DFT results

- trigonal Cs2LiRhF6 in P-3m1: PBEsol formation energy -2.45 eV per atom
- orthorhombic ZnGaNO in Pca2_1: r2SCAN mean electron effective mass 0.18 electron masses
- trigonal ZnS (zinc sulfide) in P3m1: r2SCAN formation energy -0.98 eV per atom [expt.: ZnS (sphalerite, F-43m): formation enthalpy -206 kJ/mol, or -1.068 eV/atom (298 K)]
- trigonal FrKNaAs in P-3m1: PET-MAD-S 1.6 (machine-learned potential) (remark: doubtful: it relaxed to a cell whose proportions differ from the given one's by over 8%; without LO-TO splitting) highest zone-center phonon frequency 171 cm⁻¹